Within DFT-PBEsol, palladium indium bismuth antimonide (Pd₆In₂BiSb) (No. 187) is found to have a volume per atom of 18.9 Å^3/atom.
niobium cobalt boride (NbCo₃B₂) (No. 191) was studied in hybrid DFT (HSE06) (remark: without LO-TO splitting), where its highest-frequency Γ mode without LO–TO splitting equals 738 cm⁻¹.
Within SevenNet-0 (machine-learned potential), Ni4Au5 (I4/mmm) (remark: doubtful: it relaxed to a cell whose proportions differ from the given one's by over 8%) is found to have a compression modulus of 153 GPa.
Within optB88-vdW, TiPtSe4 (P-3m1) (on the lattice of TiPtS4) is found to have a computed bandgap of 0.00 eV.